First-principles data

| compound | symmetry | functional | result |
|---|---|---|---|
| Cs2LiTiSb2 | Ibam, No. 72 | r2SCAN+rVV10 | magnitude of the Li quadrupole coupling constant 0.088 MHz; highest ν_NQR(Li) 0.050 MHz; titanium electric field gradient (Vzz) -2.61 ×10²¹ V/m²; (Vxx − Vyy)/Vzz at the Ti site 0.89; magnitude of the Ti quadrupole coupling constant 15.6 MHz; highest ν_NQR(Ti) 3.05 MHz |
| La3ScSb5 | P6_3/mcm, No. 193 | r2SCAN+rVV10 | magnitude of the Sc quadrupole coupling constant 3.48 MHz; highest ν_NQR(Sc) 0.747 MHz |
| NbCo | Pnma | r2SCAN | magnitude of the Co quadrupole coupling constant 39.4 MHz; highest ν_NQR(Co) 8.31 MHz |
| RbNpH2Br8 | P-1, No. 2 | r2SCAN+rVV10 | magnitude of the H quadrupole coupling constant 0.125 MHz; highest ν_NQR(H) 0.094 MHz |
| LaPtCuAl2 | P4/nmm, No. 129 | r2SCAN | magnitude of the Cu quadrupole coupling constant 6.45 MHz; highest ν_NQR(Cu) 3.22 MHz |
| (NH4)2VO(P2O7) | P4bm, No. 100 | r2SCAN+U+rVV10 | magnitude of the V quadrupole coupling constant 11.2 MHz; highest ν_NQR(V) 2.40 MHz; phosphorus electric field gradient (Vzz) 5.47 ×10²¹ V/m²; (Vxx − Vyy)/Vzz at the P site 0.30 |
| K3Nb3O6(BO3)2 | P-62m, No. 189 | r2SCAN | magnitude of the Nb quadrupole coupling constant 40.4 MHz; highest ν_NQR(Nb) 6.72 MHz; boron electric field gradient (Vzz) 2.41 ×10²¹ V/m²; (Vxx − Vyy)/Vzz at the B site 0.00; magnitude of the B quadrupole coupling constant 2.36 MHz; highest ν_NQR(B) 1.18 MHz |
| HfTiMn2 | P4/mmm, No. 123 | r2SCAN | magnitude of the Ti quadrupole coupling constant 3.30 MHz; highest ν_NQR(Ti) 0.706 MHz; manganese electric field gradient (Vzz) -1.46 ×10²¹ V/m²; (Vxx − Vyy)/Vzz at the Mn site 0.66; magnitude of the Mn quadrupole coupling constant 11.6 MHz; highest ν_NQR(Mn) 3.26 MHz |
| AgSb2TeS3 | R-3m | r2SCAN+rVV10 | magnitude of the S quadrupole coupling constant 1.88 MHz; highest ν_NQR(S) 1.00 MHz |
| Ti2NbPtN | P4/mmm, No. 123 | r2SCAN | magnitude of the Nb quadrupole coupling constant 96.8 MHz; highest ν_NQR(Nb) 16.1 MHz; nitrogen electric field gradient (Vzz) -0.10 ×10²¹ V/m²; (Vxx − Vyy)/Vzz at the N site 0.00; magnitude of the N quadrupole coupling constant 0.051 MHz; highest ν_NQR(N) 0.038 MHz |
| BaPdAl | P4/nmm, No. 129 | r2SCAN+rVV10 | magnitude of the Pd quadrupole coupling constant 12.2 MHz; highest ν_NQR(Pd) 3.66 MHz; aluminum electric field gradient (Vzz) -1.14 ×10²¹ V/m²; (Vxx − Vyy)/Vzz at the Al site 0.00; magnitude of the Al quadrupole coupling constant 4.03 MHz; highest ν_NQR(Al) 1.21 MHz |
| Ca2Pt4CuGe3 | P-4m2, No. 115 | r2SCAN | magnitude of the Cu quadrupole coupling constant 0.903 MHz; highest ν_NQR(Cu) 0.451 MHz |